First-principles data

bare Ru(0001) surface, surface Ru atom (bonded to 9 Ru, and to O and C of the adsorbate; level with the adsorbate-free surface's top heavy atom; one of 2 alike) beside the adsorbed product of the step W(CO)6 → W(CO)5* + CO*, coverage 0.99 per nm²; PBEsol ΔSCF on r2SCAN+rVV10 geometries (remark: its lab check passed, but had no case like this; the product may have lower forms); core-level Ru 3d5/2 binding energy (from the Fermi level, calibrated to one measured line) 279.88 eV; core-level Ru 3d5/2 binding-energy shift (relative to the substrate's own line) -0.11 eV